DFT results

N2ScY (space group #123) was studied in DFT-PBEsol, where its formation energy equals -1.90 eV/atom.
Experimentally, AlO4P (phase not stated) has a formation enthalpy of -1733.8 kJ/mol (single crystal, 298 K). Within SevenNet-l3i5 (machine-learned potential), low-cristobalite AlO4P is found to have a formation energy of -2.66 eV/atom.
Fe5CoB6 (space group Amm2) was studied in DFT-PBE, where its formation energy equals -0.37 eV/atom.
Within SCAN, LaO6Sc2Y (space group #155) (remark: doubtful: it includes the strain energy of another functional's geometry) is found to have a formation energy of -3.88 eV/atom.